r2SCAN+rVV10 run on CaC₂O₄·3H₂O [P1̄] finished: elastic stiffness constant C44 = 21.4 GPa, elastic stiffness constant C55 = 14.9 GPa, elastic stiffness constant C66 = 9.8 GPa, elastic stiffness constant C14 = -5.0 GPa, elastic stiffness constant C15 = 7.4 GPa, elastic stiffness constant C16 = 0.4 GPa
r2SCAN+rVV10 run on BSeS [P-1] finished: elastic stiffness constant C24 = 2.3 GPa, elastic stiffness constant C25 = 1.3 GPa, elastic stiffness constant C26 = 1.8 GPa, elastic stiffness constant C34 = 3.3 GPa, elastic stiffness constant C35 = -33.0 GPa, elastic stiffness constant C36 = -0.3 GPa
r2SCAN+rVV10 run on Pd2IrTe6 [P-31m] finished: elastic stiffness constant C11 = 133 GPa, elastic stiffness constant C12 = 57.2 GPa, elastic stiffness constant C13 = 37.7 GPa, elastic stiffness constant C33 = 72.0 GPa, elastic stiffness constant C44 = 25.6 GPa, elastic stiffness constant C15 = 8.4 GPa
r²SCAN run on CoIr₃ [C2/m] finished: elastic stiffness constant C44 = 228 GPa, elastic stiffness constant C55 = 176 GPa, elastic stiffness constant C66 = 171 GPa, elastic stiffness constant C15 = 10.2 GPa, elastic stiffness constant C25 = 26.1 GPa, elastic stiffness constant C35 = -59.9 GPa